Calculated properties

Formula	Symmetry	Case	Theory	Remark	Result
CoNiPt2Si4	Pm	Al_Ni defect, 1-in-4 replacement	r2SCAN meta-GGA	-	electronic density of states near the Fermi level (within about 0.4 eV) 0.296 states/eV per atom
C4GeSi3Sn2	Cm	-	DFT (PBE)	-	electronic density of states near the Fermi level (within about 0.4 eV) 0.094 states/eV per atom
InGa3As2Sb2	R3m	N substituting for As (next to 3 Ga and 1 In), 12.5% N	DFT (PBE)	-	electronic density of states near the Fermi level (within about 0.4 eV) 0.122 states/eV per atom
AlC3Nb4	P63/mmc	-	DFT (PBE)	-	electronic density of states near the Fermi level (within about 0.4 eV) 0.295 states/eV per atom
Ge2Sn	P3m1	Al_Ge defect (next to 4 Sn), 1-in-16 replacement	LDA+SOC	-	electronic density of states near the Fermi level (within about 0.4 eV) 0.141 states/eV per atom
NbMoS2Se2	P-6m2	neutral Nb-on-Mo antisite, 24-atom cell	PBE+D3(BJ)	doubtful	electronic density of states near the Fermi level (within about 0.4 eV) 0.550 states/eV per atom
CGe4Si3	R3m	-	DFT (PBE)	-	electronic density of states near the Fermi level (within about 0.4 eV) 0.074 states/eV per atom
CGe2Si3	P3m1	P_Ge defect (site 2 of 2), with 25% phosphorus	DFT (PBE)	-	electronic density of states near the Fermi level (within about 0.4 eV) 0.264 states/eV per atom
Si4TaTi	P21/m	V_Si[0] defect (site 4 of 4), 24-atom simulation cell	r2SCAN meta-GGA	-	electronic density of states near the Fermi level (within about 0.4 eV) 0.295 states/eV per atom
GeMoSi	Pmn21	Al_Ge defect (10-fold site), with 25% aluminum	WC	-	electronic density of states near the Fermi level (within about 0.4 eV) 0.259 states/eV per atom
GeMoSi5W2	Cm	-	DFT (PBEsol)	-	electronic density of states near the Fermi level (within about 0.4 eV) 0.144 states/eV per atom
Ge2Si5Sn3	Cm	-	RPBE	-	electronic density of states near the Fermi level (within about 0.4 eV) 0.089 states/eV per atom
HfN6NbTi2Zr2	Pm	vanadium incorporated on the Zr sublattice (site 1 of 2), 1-in-4 replacement	DFT (PBE)	-	electronic density of states near the Fermi level (within about 0.4 eV) 0.425 states/eV per atom; spin polarization P close to the Fermi level 3.53 %; net μ_spin per cell 1.141 μ_B; largest local magnetic moment (spin contribution) 1.474 μ_B
Hf2NbO12Pb4Zr	I4/mmm	-	TPSS	doubtful	electronic density of states near the Fermi level (within about 0.4 eV) 0.198 states/eV per atom
δ-Al3Ni2	-	V_Al[0] defect (11-fold site), 30-atom simulation cell	RPBE	-	electronic density of states near the Fermi level (within about 0.4 eV) 0.374 states/eV per atom
B4CrMo	Immm	-	DFT (PBEsol)	-	electronic density of states near the Fermi level (within about 0.4 eV) 0.540 states/eV per atom; spin polarization P close to the Fermi level 29.18 %; largest local magnetic moment (spin contribution) 1.424 μ_B; direction-averaged Drude plasma frequency 5.298 eV; ρ_0λ averaged over transport directions 8.147 10⁻¹⁶ Ω m²; mixing energy relative to MoB2 and CrB2 in the P6/mmm structure 14.97 meV/atom
PtSeTe	P3m1	V_Te[0] defect, 27-atom simulation cell	DFT (PBEsol)	-	electronic density of states near the Fermi level (within about 0.4 eV) 0.416 states/eV per atom
AsCu6SbSe8	Amm2	-	r2SCAN meta-GGA	-	electronic density of states near the Fermi level (within about 0.4 eV) 0.336 states/eV per atom; mixing energy relative to Cu3SbSe4 and Cu3AsSe4 in the I-42m structure 2.458 meV/atom
CSi7	Amm2	V_C[0] defect, 32-atom simulation cell	r2SCAN meta-GGA	-	electronic density of states near the Fermi level (within about 0.4 eV) 0.185 states/eV per atom
TiNb2TaAl8	Cm	-	DFT (PBEsol)	-	electronic density of states near the Fermi level (within about 0.4 eV) 0.438 states/eV per atom; mixing energy relative to Ti3TaAl8 and Nb3TaAl8 in the Cm structure -2.044 meV/atom
IrNbSi	Pnma	-	DFT-LDA	-	electronic density of states near the Fermi level (within about 0.4 eV) 0.407 states/eV per atom
IrMo3O8	P2/m	-	r2SCAN meta-GGA	doubtful: two programs disagree under PBEsol	electronic density of states near the Fermi level (within about 0.4 eV) 0.258 states/eV per atom; spin polarization P close to the Fermi level 93.10 %; largest local magnetic moment (spin contribution) 1.825 μ_B
N6Nb5Ta	P-62m	-	DFT (PBEsol)	-	electronic density of states near the Fermi level (within about 0.4 eV) 0.202 states/eV per atom
MoTe4W	P21/m	-	DFT (PBE)	-	electronic density of states near the Fermi level (within about 0.4 eV) 0.310 states/eV per atom